Calculations on the Ru impurity in a Σ5(001) twist boundary of FCC Ir (1.35 solute atoms per nm²) with GGA-PBEsol (remark: the same calculation in r2SCAN missed its lab check) yield a segregation energy at the most stable site, relative to the most stable site in bulk Ir (negative = bound) of -0.04 eV.